First-principles data

Crystal; Symmetry; Functional; ΔH_f [eV/atom]
SrCaS2; R-3m; PBEsol+D3; -2.4
Rb2AgRhH6; P-3m1; LAK; -0.3
Mg2SnSiAs4; I-4; PBEsol+D3(BJ); -0.2
CsLiGa2S4; I-4; GAM; -0.8
tetragonal RuRh3Al4; P4/mmm, #123; PET-OMAD-S (machine-learned potential); -1.0
tetragonal Ta4ON; I-4m2, #119; SevenNet-l3i5 (machine-learned potential); -0.9
tetragonal K2TeBr4I2; I4/m, #87; SOGGA11; -0.9
In2Al2PSb2As; C2; r2SCAN; -0.4